Computed values

YMnFeGe2, (100) film, about 8 Å thick, with Re for the outermost Mn by PBEsol+DMFT → largest lasting moment of a d shell in the paramagnet 2.019 μB, largest instantaneous moment of a d shell 2.681 μB
MoV$_4$SSe$_9$ (R3m), Vac$_\text{V}^{0}$ center (site 4 of 4), calculated in a cell of 45 atoms by PBEsol+DMFT → largest lasting moment of a d shell in the paramagnet 0.653 μB, largest instantaneous moment of a d shell 1.911 μB
Mn3Se4Te2 (P3m1) by PBEsol+DMFT → largest lasting moment of a d shell in the paramagnet 3.277 μB, largest instantaneous moment of a d shell 3.494 μB
Ca$_2$LaNi(110) slab (P4mm), 5.0 Å thick film by PBEsol+DMFT → largest lasting moment of a d shell in the paramagnet 0.049 μB, largest instantaneous moment of a d shell 0.980 μB, mass enhancement of the quasiparticles 1.053
FeCoNi$_2$ (P$\bar{3}$m1) by PBEsol+DMFT → largest lasting moment of a d shell in the paramagnet 1.973 μB, largest instantaneous moment of a d shell 2.460 μB
V$_2$TaNbO$_8$ (Immm) by PBEsol+DMFT → largest lasting moment of a d shell in the paramagnet 1.942 μB, largest instantaneous moment of a d shell 2.154 μB
nickel phosphorus triselenide (C2/m), two-dimensional structure, 1 layer thick by PBEsol+DMFT (remark: not the ground state) → largest lasting moment of a d shell in the paramagnet 1.780 μB, largest instantaneous moment of a d shell 1.853 μB
Cr$_2$CoIrC (C2/m) by PBEsol+DMFT → largest lasting moment of a d shell in the paramagnet 0.322 μB, largest instantaneous moment of a d shell 1.899 μB, mass enhancement of the quasiparticles 1.339